Computed values

amorphous SiO2 with 4.1 OH per nm², bis(ethylcyclopentadienyl)ruthenium adsorbed on a full inhibitor layer of phenylphosphonic acid (bound by PhPO3H2 + OH* → PC6H6O3* + H2O; 3.4 per nm²), less one molecule per cell,, 1.45 nm² cell
functional: transition-state theory on r²SCAN+rVV10
remark: not checked against measurements; one patch of a glass that a learned potential made; the slab has a lower form; with estimated vibrations
Arrhenius activation energy of molecular desorption (250 °C): 0.61 eV
log10 of the prefactor of molecular desorption in s⁻¹ (250 °C): 18.2
log10 of the rate constant of molecular desorption in s⁻¹ (150 °C): 10.9
log10 of the rate constant of molecular desorption in s⁻¹ (250 °C): 12.3

a-Al₂O₃ with a surface OH coverage of 7.2 per nm², trimethylindium adsorbed on a full inhibitor layer of aniline (bound by aniline + OH* → C6H6N* + H2O; 4.5 per nm²), 1.11 nm² of surface per supercell
functional: transition-state theory on r²SCAN+rVV10
remark: not checked against measurements; one patch of a glass that a learned potential made; the slab has a lower form; with estimated vibrations
Arrhenius activation energy of molecular desorption (250 °C): 0.41 eV
log10 of the prefactor of molecular desorption in s⁻¹ (250 °C): 16.3
log10 of the rate constant of molecular desorption in s⁻¹ (150 °C): 11.4
log10 of the rate constant of molecular desorption in s⁻¹ (250 °C): 12.4
log10 of the rate constant of molecular desorption in s⁻¹ (350 °C): 13.0

bare Ru(0001), reaction Ru-[C4H10Si]* + HfCl4 → Ru-HfCl3* + [C4H10Si]Cl at a full inhibitor layer of butylsilane (bound by SiH3(nBu) → SiC4H10* + H2; 6.3 per nm²), 1.57 nm² cell, gas at 10 Pa
functional: transition-state theory on optB88-vdW//r²SCAN+rVV10
remark: not checked against measurements; from a constrained structure, not a true saddle; the reference layer relaxed to a lower form; with estimated vibrations
log10 of the rate constant of the reaction from the adsorbed state in s⁻¹ (250 °C): -38.3

TiN (100), bare, reaction [C6H9]* + RuO4 → [C6H9]O2RuO2* at a full inhibitor layer of 1-hexyne (bound by BuCCH → C6H9* + ½ H2; 5.6 per nm²), less one molecule per cell,, 1.78 nm² of surface per supercell
functional: rev-vdW-DF2//r²SCAN+rVV10
remark: not checked against measurements; its electronic state is in doubt; other bonds change too
reaction energy (from the separated reactants to the adsorbed products): -4.03 eV

bare W(110), reaction HfCl4 → HfCl3* + Cl* at a full inhibitor layer of 1-octanethiol (bound by OctSH → C8H17S* + ½ H2; 6.1 per nm²), 1.48 nm² cell, gas at 10 Pa
functional: transition-state theory on rev-vdW-DF2//r²SCAN+rVV10
remark: not checked against measurements; a higher saddle may lie on the way; an unconfirmed saddle; the product can fall back, so it assumes a further step that takes 1 s; with estimated vibrations
log10 of the net rate per site in s⁻¹, ignoring competing reactions (150 °C): -48.6
log10 of the net rate per site in s⁻¹, ignoring competing reactions (250 °C): -42.0
log10 of the net rate per site in s⁻¹, ignoring competing reactions (350 °C): -37.5

bare Cu(111), reaction Ru(dmpd)2 → C14H21Ru* + H* (by C-H scission; Ru(dmpd)2 = bis(2,4-dimethylpentadienyl)ruthenium) at a full inhibitor layer of aniline (bound by aniline → C6H6N* + ½ H2; 5.4 per nm²), less one molecule per cell,, 1.48 nm² cell
functional: rev-vdW-DF2//r²SCAN+rVV10
remark: not checked against measurements
transition-state energy (relative to the separated reactants): 2.98 eV
activation barrier (from the adsorbed state): 3.50 eV
shift of the transition-state energy by the inhibitor (inhibited less uninhibited surface, each at its best site): 2.56 eV

a-HfO₂ with a surface OH coverage of 6.7 per nm², reaction O-H* + Ge2H6 → O-GeH3* + GeH4, 1.19 nm² of surface per supercell
functional: optB88-vdW//r²SCAN+rVV10
remark: not checked against measurements; one patch of a glass that a learned potential made
reaction energy (from the separated reactants to the adsorbed products): -0.48 eV
reaction energy (from the separated reactants to the separated products): 0.00 eV
desorption energy of the gaseous product: 0.48 eV

distorted bare cubic TaN(100) surface, reaction Mo(PhEt)2 → C16H19Mo* + H* (by C-H scission, on the surface's metal atoms; Mo(PhEt)2 = bis(ethylbenzene)molybdenum), lateral cell area 1.54 nm², under 10 Pa of gas
functional: transition-state theory on rev-vdW-DF2//r²SCAN+rVV10
remark: this method missed its lab check on sticking probabilities; a higher saddle may lie on the way; a structure isn't fully relaxed; its electronic state is in doubt; the adsorbed molecule has a nearly broken bond; the ideal slab's distortion is peculiar to this cell
Arrhenius activation energy of the reaction from the adsorbed state (250 °C): 0.42 eV
log10 of the rate constant of the reaction from the adsorbed state in s⁻¹ (250 °C): 9.9

amorphous MoO₃ slab with a surface OH density of 4.1 per nm², modeling the native oxide on molybdenum, reaction O-H* + Ru(EtCp)2 → O-Ru(EtCp)* + EtCpH (Ru(EtCp)2 = bis(ethylcyclopentadienyl)ruthenium) at a full inhibitor layer of ethanol (bound by EtOH + OH* → C2H5O* + H2O; 3.4 per nm²), less one molecule per cell,, 1.46 nm² of surface per supercell
functional: HSE06-D3(BJ)//r²SCAN+rVV10
remark: not checked against measurements; one patch of a glass that a learned potential made
reaction energy (from the separated reactants to the adsorbed products): -0.52 eV

bare (110) face of molybdenum, reaction [C5H7O2]* + MoF6 → F* + [C5H7O2]MoF5* at a full inhibitor layer of acetylacetone (enol) (bound by Hacac → C5H7O2* + ½ H2; 3.3 per nm²), 1.54 nm² of surface per supercell
functional: optB88-vdW//r²SCAN+rVV10
remark: not checked against measurements
transition-state energy (relative to the separated reactants): 1.27 eV
reaction energy (from the separated reactants to the adsorbed products): -0.74 eV

amorphous WO3 with 4.1 OH per nm² (a model of tungsten's native oxide), carrying the product of O-H* + Mo(MeCp)(CO)2(NO) → O-Mo(CO)2(NO)* + MeCpH, reaction Mo(CO)2(NO)* + H2 → MoH(CO)2(NO)* + H* (with that H on an atom that held the fragment), 1.46 nm² of surface per supercell
functional: r²SCAN+rVV10
remark: one patch of a glass that a learned potential made; the path was followed in a higher electronic state; the precursor's own reaction is doubtful
length of the new H-O bond in the product: 0.97 Å
length of the new Mo-H bond in the product: 1.75 Å